Simulation summary

According to hybrid DFT (HSE06), a tin atom occupying a hafnium lattice site paired with a vacant oxygen site in m-hafnium(IV) oxide (global-minimum configuration found for each charge state) (remark: its two charges lie on unlike sites or axes; not checked against measurements) has an ε(+2/0) − E_VBM at ΔV/V = -1.5% (hydrostatic) of 3.027 eV, an ε(+2/0) − E_VBM at ΔV/V = +1.5% (hydrostatic) of 3.034 eV, a Fermi level above EV at which the stable charge state changes between +2 and 0, with +2% biaxial strain in the (001) plane of 2.984 eV, a (+2/0) charge transition level above the VBM at -1% strain under uniaxial stress along [100] of 3.039 eV and a (+2/0) charge transition level above the VBM at +1% strain under uniaxial stress along [100] of 3.031 eV.
At the hybrid DFT (HSE06) level, substitutional arsenic paired with interstitial nitrogen in elemental silicon-I (global-minimum configuration found for each charge state) (remark: the pair may not be bound) shows an ε(+2/0) − E_VBM at ΔV/V = -1.5% (hydrostatic) of 0.180 eV, an ε(+2/0) − E_VBM at ΔV/V = +1.5% (hydrostatic) of 0.160 eV, a charge transition level ε(+2/0) relative to the VBM at -2% biaxial strain in the (001) plane, most favorable defect orientation of 0.213 eV, a charge transition level ε(+2/0) relative to the VBM at +2% biaxial strain in the (001) plane, most favorable defect orientation of 0.047 eV, a (+2/0) charge transition level above the VBM at -1% strain under uniaxial stress along [110], most favorable defect orientation of 0.157 eV and a (+2/0) charge transition level above the VBM at +1% strain under uniaxial stress along [110], most favorable defect orientation of 0.123 eV.